{"formula": "OH-terminated amorphous InGaZnO4 (6.9 OH nm⁻²)", "case": "surface Ga atom (bonded to 3 O, and to N of the adsorbate; 1.4 Å below the adsorbate-free surface's top heavy atom) beside the adsorbed product of the step O-H* + O-Zr(C5H5)(NMe2)2* → (O)2Zr(C5H5)(NMe2)* + HNMe2 (earlier: ZrCp(NMe2)3 binds at O-H and loses NMe2 as HNMe2), 0.86 nm⁻² coverage", "xc": "r2SCAN on r2SCAN+rVV10 geometries", "remark": "one small patch, and a learned potential made the glass; the surface is metastable, as it has a lower form; the product may have lower forms", "Bader charge of Ga (ground state) [e]": 1.76, "Bader charge of Ga (with the core hole, counting its charge) [e]": 2.08}